Simulation summary

We ran TASK on r²SCAN geometries on Se-doped β-Ga2O3 (C2/m, 4.17% of Ga sites substituted, 1.6×10²¹ cm⁻³) (periodic neutral impurity centers of C_1h symmetry, 4 O in the first coordination shell, pristine r2SCAN lattice vectors, non-SOC calculation) (remark: not checked against measurements; another form is close in energy, and other methods may prefer it) and found that its calculated second-lowest minority-spin impurity band in the forbidden gap, mean energy relative to the valence band edge is 3.34 eV, its calculated lower edge of the second-lowest minority-spin impurity band in the band gap relative to the VBM is 3.31 eV, its calculated top of the second-lowest minority-spin impurity band in the band gap, measured from the valence-band maximum is 3.37 eV, its filling fraction of the second-lowest in-gap impurity band in the minority-spin channel is 0.0 %, its Se character of the second-lowest minority-spin in-gap impurity band is 54 % and its 2nd-lowest minority-spin in-gap IB weight on Se's neighbors is 34 %.
When heavily nitrogen-doped 4H-SiC (P6_3mc) with 0.781% silicon-site substitution (3.8×10²⁰ cm⁻³) (neutral impurity under periodic boundary conditions, cubic-like (k) site surrounded by 4 C, site-symmetry group m (C_s), cell held at the undoped r2SCAN lattice, without spin-orbit coupling) is calculated with LAK on r²SCAN geometries (remark: not checked against measurements; another form is close in energy, and other methods may prefer it), the calculated second-lowest minority-spin impurity band in the forbidden gap, mean energy relative to the valence band edge is 2.33 eV, the calculated lower edge of the second-lowest minority-spin impurity band in the band gap relative to the VBM is 2.16 eV, the calculated top of the second-lowest minority-spin impurity band in the band gap, measured from the valence-band maximum is 2.43 eV, the filling fraction of the second-lowest in-gap impurity band in the minority-spin channel is 0.0 %, the N character of the second-lowest minority-spin in-gap impurity band is 26 % and the 2nd-lowest minority-spin in-gap IB weight on N's neighbors is 34 %.